First-principles data

[r2SCAN (on a learned potential's structures, which DFT didn't relax again where its forces were small, with any size correction from that potential's own relaxations)] CaIn2O4 (space group Pnma): copper interstitial migration energy along the most favorable pathway = 0.353 eV
[r2SCAN] W-Al compound W2Al (space group P42/mnm): V/N = 15.2 Å³/atom